Simulation summary

Within DFT-HSE06, C on O's site next to Mg on Ga's site in beta-Ga2O3 [C2/m] (in its lowest form at each charge) (remark: the pair may not be bound; its two charges lie on unlike sites or axes; not checked against measurements) is found to have a transition level above valence band (0/-1) of 3.33 eV, a pressure coefficient of the transition level's height above the valence band (0/-1) of 17 meV/GPa and a pressure coefficient of the transition level's depth below the conduction band (0/-1) of 29 meV/GPa.
The 10 O atoms (those within 4 Å of the defect) at an O vacancy (charge +2; the missing O was bonded to 1 Ga and 2 Zn; nearest metals Zn at 2.2 Å, Ga at 2.3 Å, Zn at 2.5 Å, Zn at 3.1 Å and Ga at 3.7 Å) in amorphous InGaZnO$_{4}$ with a low mass density of 5.53 g cm⁻³ was studied in DFT-r2SCAN (remark: not checked against measurements; a learned potential made the glass; without the cell's charged background, about 0.2 eV higher per unit of positive charge), where its mean initial-state O 1s binding-energy shift (relative to the same atoms without the defect) equals 0.32 eV.
Within LAK ΔSCF on r2SCAN geometries, an O atom (neighbours Ga at 1.79 Å (which has 4 O), Ga at 1.88 Å (4 O), Ga at 1.91 Å (5 O)) in non-crystalline Ga-Zn oxide of metal composition Ga:Zn = 5:1 (undefected host, quenched structure no. 2) (remark: not checked against measurements; a learned potential made the glass) is found to have a core-level O 1s binding-energy shift (relative to its element's mean in the defect-free film) of 0.82 eV.
Within optB88-vdW//rev-vdW-DF2, the reaction WCl6(g) + 5/3 Si3H8(g) → WSi2(s) + 3 SiCl2(g) + 20/3 H2(g) (remark: this method missed its lab check, putting depositions too far uphill) is found to have an electronic reaction energy of -0.33 eV, a reaction free energy with each gas at 1 bar (200 °C) of -4.76 eV, a reaction free energy with each gas at 1 bar (300 °C) of -5.59 eV and a reaction free energy with each gas at 1 bar (400 °C) of -6.43 eV.
the gas-phase dissociation ZnMe(dmae)⁺ (rearranged) → Zn(dmae) + CH3⁺ (dmae: 2-dimethylaminoethoxo) was studied in ωB97M-V//ωB97X-D3(BJ) (remark: not checked against measurements), where its dissociation energy at 0 K equals 5.29 eV.
Within rev-vdW-DF2, the N$_{2}$H$_{4}$* → 2 NH$_{2}$* step on Ir(111) bearing an adlayer of 3.9 NH/nm² (1.03 nm² of surface per periodic cell) (remark: this method missed its lab check on clean surfaces' barriers; the layer has a lower arrangement that the search missed; the search may have missed a lower arrangement of the layer) is found to have an activation barrier from the adsorbed reactant of 0.37 eV, a reverse activation barrier from the separately adsorbed products of 1.19 eV and an energy of the transition state less that on the clean surface, both relative to the gas of 0.63 eV.
Within CCSD(T)//ωB97X-D3(BJ), the gas-phase dissociative ionization e⁻ + MoO2F2 → MoOF2 + O⁺ + 2 e⁻ (remark: not checked against measurements; a large triples correction) is found to have a thermochemical threshold energy at 0 K of 19.93 eV.
gaseous Si(CH2tBu)Cl3 was studied in PBE0-D3(BJ), where its Si-C distance (centre to ligand) equals 1.855 Å, its Si-Cl distance (centre to ligand) equals 2.045 Å, its intrinsic atomic orbital charge on the central Si equals 1.14 e and its Bader charge on the central Si equals 2.89 e.
Within r2SCAN+rVV10, coherently strained Rh on Ag(110) (remark: this method missed its lab check on wetting) is found to have an energy per atom to add monolayer 1 from the unstrained bulk metal (negative if it wets) of 1.51 eV, an energy per atom to add monolayer 2 from the unstrained bulk metal of 0.07 eV, an energy per atom to add monolayer 3 from the unstrained bulk metal of 0.33 eV, a change in surface energy from the first monolayer, against the bulk metal of 2.05 J/m², a binding energy per atom of the first monolayer against free atoms (positive if bound) of 4.28 eV and an energy per atom to bury the first monolayer under the substrate's top layer of -0.55 eV.
Within DFT (LDA), rutile-type TiO$_{2}$ (monodomain Cm phase, (111) film epitaxially constrained to the RuO$_{2}$ lattice, ideal rutile frame with a ≤ b, fixed strain, T = 0 K) (remark: the same calculation in r2SCAN+rVV10 missed its lab check; its symmetry isn't settled; r2SCAN+rVV10 missed a lab check of how strain shifts anatase's soft mode; undoped rutile TiO2 comes out much too soft) is found to have a polarization induced by 1 MV/cm (normal to the film, in the softer sense) of 27.92 μC/cm² and an energy density stored at 1 MV/cm (normal to the film, in the softer sense) of 13.91 J/cm³.
initially clean Cu(110) after adsorption of 22.3 H atoms per nm² (simulation cell with a 0.72 nm² cross-section parallel to the surface) was studied in r2SCAN+rVV10 (remark: this method missed its lab check on level shifts), where its work function equals 5.78 eV and its change in work function from the unmodified surface equals 1.24 eV.
Within r2SCAN+rVV10//rev-vdW-DF2, gaseous Ga2(OtBu)6 in the saturated vapor over solid Ga2(OtBu)6 (molecular crystal, space group P-1, 1 formula unit per primitive cell, hypothetical packing copied from the In analogue, an ordered model of a disordered crystal) (remark: the same calculation in rev-vdW-DF2 missed its lab check on differences between like compounds; melting and decomposition are ignored) is found to have a mole fraction (at the temperature where the vapor pressure is 1 Torr) of 1.
a single Ru adatom at a B-type step on Ru(0001) was studied in DFT-PBEsol (remark: functionals disagree on its spin), where its distance to the nearest Ru atom (at the step's foot) equals 2.47 Å, its Bader charge (at the step's foot) equals -0.07 e and its magnitude of its Hirshfeld spin moment (at the step's foot) equals 0.00 μB.
A Ta$_{Si}$ center in TiSi$_{2}$ [Fddd] (axes labelled so that c > b > a) was studied in DFT-r2SCAN (remark: not checked against measurements), where its formation energy relative to that of Ta's most stable site (extreme Ti-rich limit, where a native defect costs no energy) equals 0.59 eV, its formation energy relative to that of Ta's most stable site (extreme Si-rich limit, where a native defect costs no energy) equals 6.07 eV and its formation energy relative to that of Ta's most stable site (chemical potentials midway between their two extremes) equals 3.33 eV.
Within harmonic transition-state theory on optB88-vdW//rev-vdW-DF2, the reaction Ti(CH3)* → Ti* + CH3* on Al-terminated γ-TiAl(110) (remark: the same calculation in rev-vdW-DF2 missed its lab check on barriers) is found to have a log10 of the forward rate constant in s⁻¹ (200 °C) of 3.3, a log10 of the forward rate constant in s⁻¹ (300 °C) of 5.1, a log10 of the forward rate constant in s⁻¹ (400 °C) of 6.4 and a log10 of the backward rate constant in s⁻¹ (300 °C, per site at unit coverages) of 9.8.
Within r2SCAN+rVV10, tetragonal (P42/nmc) Hf0.5Zr0.5O2 with Sb on 12.5% of the cation sites and compensating vacancies on 3.12% of the O sites (stress-free, one quasi-random Hf14Zr14Sb4O62 cell) (remark: the tetragonal cell is distorted, and is tetragonal only on average) is found to have a mean Born effective charge of Sb of 4.31 e, a mean Born effective charge of Hf of 5.32 e, a mean Born effective charge of Zr of 5.40 e and a mean Born effective charge of O of -2.70 e.
a tetragonal BaTiO$_{3}$(001) film (space group P4mm) between two short-circuited SrO-terminated SrRuO$_{3}$(001) electrodes (17 cation planes thick, ending in TiO2, cubic perovskite SrRuO3 strained to fit the film, abrupt single-domain model, with Zr in place of all the outermost cations at its top interface, polarized away from the top interface) was studied in r2SCAN+rVV10 (remark: not checked against measurements; a band edge is near the Fermi level in r2SCAN+rVV10, so carriers may spill into the film), where its shift of the top interface's electron barrier from the stoichiometric interface's equals -0.21 eV.
N migration by the vacancy mechanism in α-Al2O3 [R-3c] (path: the lowest for long-range travel, on O's site, paired with a vacancy of O, charge +1) was studied in DFT-PBEsol (remark: a rival form or path lies close; not checked against measurements), where its migration volume (positive if pressure raises the barrier) equals 6.0 Å³, its slope of the migration barrier with tensile biaxial strain in the (001) plane equals -249 meV/%, its slope of the migration barrier with tensile strain under uniaxial stress along [100] (minimum over orientations) equals -114 meV/% and its slope of the migration barrier with tensile strain under uniaxial stress along [100] (maximum over orientations) equals -40 meV/%.
Within DFT-r2SCAN, O vacancy with added Cl near the amorphous HfO$_{2}$/amorphous In$_{3}$GaZn$_{2}$O$_{8}$ interface (z = 0.5 Å into amorphous In$_{3}$GaZn$_{2}$O$_{8}$, with z = 0 at interface 1) (remark: one site in one model; a lower structure may be missing; not checked against measurements) is found to have a passivation reaction energy (negative if exothermic) exchanging atoms with Cl2 molecules (Fermi level at mid-gap of amorphous In3GaZn2O8) of -1.78 eV and a passivation reaction energy (negative if exothermic) from HCl, releasing 1/2 H2 (Fermi level at mid-gap of amorphous In3GaZn2O8) of -0.81 eV.
a ligand-transfer intermediate in the gas-phase reaction NbF$_{5}$ + TiCl$_{4}$ → NbClF$_{4}$ + TiCl$_{3}$F (in the singlet state, with the new bonds and those yet to be cleaved) was studied in PW6B95-D3(BJ)//ωB97X-D3(BJ) (remark: not checked against measurements), where its enthalpy at 298 K relative to the separated reactants equals -34.9 kJ/mol.
the entrance complex for the AlH(CH$_{2}$)(CH$_{3}$) + NH$_{3}$ abstraction channel of the gas-phase AlH(CH$_{3}$)$_{2}$ + NH$_{2}$ reaction (S = 1/2) was studied in ωB97X-D3(BJ), where its net spin population on the first reactant's atoms equals 0.50.
The reaction O-H* + Hf(NMe2)4 → O-Hf(NMe2)3* + HNMe2 (Hf(NMe2)4 = tetrakis(dimethylamido)hafnium) at a full inhibitor layer of butylphosphonic acid (bound by BuPO3H2 + OH* → PC4H10O3* + H2O; 4.5 per nm²), less one molecule per cell, on hydroxylated m-ZrO$_{2}$($\bar{1}$11) with 4.5 × 10¹⁴ bridging OH/cm² (1.33 nm² slab cell, gas phase at 10 Pa) was studied in transition-state theory on ωB97M-V//r2SCAN+rVV10 (remark: not checked against measurements; a higher saddle may lie on the way; an unconfirmed saddle; the reference layer relaxed to a lower form; the separated products may be too high; with estimated vibrations), where its log10 of the net rate per site in s⁻¹, ignoring competing reactions (150 °C) equals -17.5, its log10 of the net rate per site in s⁻¹, ignoring competing reactions (250 °C) equals -15.7 and its log10 of the net rate per site in s⁻¹, ignoring competing reactions (350 °C) equals -14.5.
Within rev-vdW-DF2 on r2SCAN+rVV10 geometries, the reaction Si-C + HBr → Si-Br + H-C of one molecule with one Si-C bond in hydrogenated amorphous SiCN with 39 atomic percent hydrogen (simulated as Si$_{36}$N$_{22}$C$_{28}$H$_{54}$) (site selected as typical, Si–C distance 1.87 Å, first shell of 1 N and 3 C for the attacked Si, 2 H and 2 Si for the leaving C, Si–C–neighbor angles 105°, 113°, 117°) (remark: not checked against measurements; the glass is a bond-switching model) is found to have an energy of the molecule beside the bond before it reacts (relative to the free gas and the empty glass) of -0.44 eV.
Within r2SCAN on HSE06 geometries, C on O's site next to Si on Hf's site in monoclinic HfO2 [P21/c] (charge +1, spin 1/2, on the O site with 4 Hf at a mean 2.20 Å, about C1 symmetry, nucleus: Si with 3 O at 1.64 to 1.67 Å and 1 C at 1.85 Å, part of the defect, 1.85 Å from the atom with the most spin) (remark: this charge is never the stable one) is found to have a net spin on the atom (in its Voronoi cell) of 0.021 electrons.
the reaction Ni(tmeda)Cl2* + SiCl3* → Ni(tmeda)Cl* + SiCl4* on Ni/Si-terminated NiSi(111) (tmeda: tetramethylethylenediamine) was studied in optB88-vdW//rev-vdW-DF2 (remark: the same calculation in rev-vdW-DF2 missed its lab check; the path may rise further; only an estimate, as no saddle converged), where its activation barrier from the separately adsorbed reactants equals 0.50 eV.
an O vacancy binding two H atoms in amorphous In-Zn-O (In:Zn = 2:1) (per-site values, averaged) was studied in DD-PBE0 + transition-state theory with r2SCAN prefactors (remark: a learned potential made the glass; not checked against measurements; in r2SCAN it would probably ionise first at some sites), where its log10 of the lowest-barrier hop's rate per second (charge 0, H moves among the metals, at 100 °C) equals 1.0, its log10 of the lowest-barrier hop's rate per second (charge 0, H moves among the metals, at 250 °C) equals 4.4 and its log10 of the lowest-barrier hop's rate per second (charge 0, H moves among the metals, at 400 °C) equals 6.4.
Within TASK, C14 ReBe$_{2}$ (remark: not checked against measurements) is found to have a ballistic conductance per area (across the (0001) plane) of 0.877 ×10¹⁵ S/m², a ballistic conductance per area (across the (10-10) plane) of 0.709 ×10¹⁵ S/m², a ballistic conductance per area (across the (11-20) plane) of 0.709 ×10¹⁵ S/m², a ballistic conductance per area (across the (10-11) plane) of 0.767 ×10¹⁵ S/m² and a ballistic conductance per area (mean over all planes) of 0.787 ×10¹⁵ S/m².
The reaction Ru(dmbd)(CO)3 → RuC9H10O3(NH2)* (in which the surface's Si-N bond parts, with what it took from the surface in brackets; Ru(dmbd)(CO)3 = tricarbonyl(2,3-dimethylbutadiene)ruthenium) at a full inhibitor layer of acetylacetone (enol) (bound by Hacac + NH2* → C5H7O2* + NH3; 3.4 per nm²), less one molecule per cell, on a-Si$_{3}$N$_{4}$ with an areal density of 4.3 per nm² for NH$_{2}$ and 4.3 per nm² for NH (1.16 nm² slab cell, gas phase at 10 Pa) was studied in transition-state theory on rev-vdW-DF2//r2SCAN+rVV10 (remark: not checked against measurements; its edge-sharing tetrahedra may be unusually reactive; one patch of a glass that a learned potential made; the slab has a lower form; with estimated vibrations), where its log10 of the rate constant of the reaction from the adsorbed state in s⁻¹ (250 °C) equals -5.7.
Within DFT-r2SCAN, AlN (wurtzite), Zn content 16.7% and Zr content 16.7% of cation sites ((0001) thin film under +1% biaxial strain, one quasirandom Al$_{32}$Zn$_{8}$Zr$_{8}$N$_{48}$ supercell) (remark: not checked against measurements) is found to have a static permittivity perpendicular to c (at fixed strain) of 10.26 and a static permittivity along c (at fixed strain) of 14.44.
Bis(cyclopentadienyl)dihydridomolybdenum adsorbed on a full inhibitor layer of (dimethylamino)trimethylsilane (bound by SiMe3(NMe2) + H* → SiC3H9* + C2H7N; 2.8 per nm²) on amorphous SiO2 with 4.1 OH per nm² (1.45 nm² cell) was studied in r2SCAN+rVV10 (remark: one patch of a glass that a learned potential made; the slab has a lower form), where its shortest distance from the molecule's H to an inhibitor's H equals 2.16 Å, its height of the precursor's Mo above the undisturbed layer's top heavy atom equals 1.6 Å and its net Bader charge of the adsorbed molecule equals 0.00 e.
Within r2SCAN-D4//PBE0-D3(BJ), the gas-phase reaction ReO3Et → ReO3H + C2H4 (remark: not checked against measurements) is found to have a reaction enthalpy at 298 K of 152.1 kJ/mol.
A Zn atom (bonded to 4 O at 1.92 to 2.08 Å) in amorphous mixed oxide of indium, gallium and zinc in the atomic proportions 5:1:6 (undefected host, quenched structure no. 2) was studied in LAK on r2SCAN geometries (remark: such values missed their lab check; a learned potential made the glass), where its quadrupole coupling C_Q of ⁶⁷Zn equals -22.8 MHz.